Simulation summary

The (010) surface of Sr2ScZrO6 in P21/c (5.8 Å film) was studied in hybrid DFT (HSE06), where its calculated band gap equals 0.00 eV.

A (0001) film of Mg3YCu3 (about 9 Å thick (on the ordered crystal's own axes), with Zn for the outermost Mg) was studied in DFT (PBEsol), where its calculated band gap equals 0.00 eV.

a (100)-oriented RhPd3 surface in I4/mmm, tetragonal (slab thickness = 5.8 Å) was studied in DFT (PBEsol), where its calculated band gap equals 0.00 eV.

A thin (110)-oriented layer of HfTiMoNi (thickness of about 9 Å, with substitution of the outermost Ni by Pt) was studied in DFT (PBEsol), where its calculated band gap equals 0.00 eV.

a (11-20)-oriented MgSc2Hf surface in R-3m, rhombohedral (slab thickness = 11.1 Å) was studied in optPBE-vdW, where its calculated band gap equals 0.00 eV.

Y3IrCuNiAl3 in P-6, hexagonal was studied in DFT (PBEsol), where its calculated band gap equals 0.00 eV.

Within hybrid DFT (HSE06), the (100) surface of CdSn4Se5 in I4/mmm (8.4 Å film) is found to have a calculated band gap of 1.37 eV.

ZrGa2Al in I-4m2, tetragonal was studied in DFT (PBEsol), where its calculated band gap equals 0.00 eV.